Calculated properties

1. uncovered (0001) face of ruthenium, surface Ru atom (bonded to H and 9 Ru, and to C of the adsorbate; 0.1 Å above the adsorbate-free surface's top heavy atom) beside the adsorbed product of the step OMe* → H2C=O* + H* (earlier: OMe is adsorbed alone), adsorbed at an areal density of 0.99/nm²: r²SCAN+rVV10 (remark: the product may have lower forms) bonded Ru–H distance 1.82 Å, length of the shortest ruthenium–ruthenium bond 2.65 Å, max. Ru-Ru bond distance 2.74 Å, ruthenium–carbon bond distance to the adsorbate 2.12 Å
2. clean RuAl(110) slab, surface Ru atom (bonded to H, 6 Al and 4 Ru; level with the adsorbate-free surface's top heavy atom; one of 2 alike) beside reacted H2S (split into S (on Al and Ru) and 2 × H (on Ru)), adsorbed at an areal density of 1.00/nm²: r²SCAN+rVV10 (remark: other products may be lower) bonded Ru–H distance 1.84 Å, minimum Ru–Al bond length 2.55 Å, longest Ru–Al bond length 2.61 Å, length of the shortest ruthenium–ruthenium bond 2.98 Å, max. Ru-Ru bond distance 3.01 Å